{"compound": "a-SiO₂ functionalized with OH at 4.1 groups/nm²", "system": "C atom (in a molecule with no bond to the surface; bonded to 2 H, O and C; C-O 1.44 Å, C-C 1.51 Å) of intact adsorbed (3-aminopropyl)triethoxysilane, adsorbate coverage of 0.69 per nm²", "method": "PBEsol ΔSCF on r2SCAN+rVV10 geometries", "remark": "its lab check passed, but had no case like this; one small patch, and a learned potential made the glass; the surface is metastable, as it has a lower form", "core-level C 1s binding energy (from the vacuum level of the adsorbate-free surface, calibrated to one measured line) [eV]": 291.82}
{"compound": "H-terminated Si(100)-(2×1) (one H per dimer atom)", "system": "C atom (in C2H6Ga; bonded to 3 H and Ga; one of 2 alike) of the adsorbed product of the step Si-H* + GaMe3 → Si-GaMe2* + CH4, adsorbate coverage of 0.85 per nm²", "method": "r2SCAN ΔSCF on r2SCAN+rVV10 geometries", "remark": "its lab check passed, but had no case like this; the product may have lower forms", "core-level C 1s binding energy (from the vacuum level of the adsorbate-free surface, calibrated to one measured line) [eV]": 288.57}
{"compound": "fluorinated (1̄11) surface of monoclinic HfO₂ with 18.3 F atoms per nm²", "system": "C atom (bonded to 3 H and C) of intact adsorbed acetic acid, adsorbate coverage of 0.76 per nm²", "method": "HSE06 ΔSCF on r2SCAN+rVV10 geometries", "remark": "its lab check passed, but had no case like this; the surface is metastable, as it has a lower form; a bond of the surface opens", "core-level C 1s binding energy (from the vacuum level of the adsorbate-free surface, calibrated to one measured line) [eV]": 291.98}
{"compound": "bare Ru(0001) slab", "system": "C atom (bonded to H, 2 C and Hf, and to Ru of the surface; one of 5 alike) of intact adsorbed HfCp2Me2, adsorbate coverage of 0.99 per nm²", "method": "RPBE ΔSCF on r2SCAN+rVV10 geometries", "remark": "its lab check passed, but had no case like this; at best metastable, as a reacted form is lower", "core-level C 1s binding energy (from the Fermi level, calibrated to one measured line) [eV]": 284.76}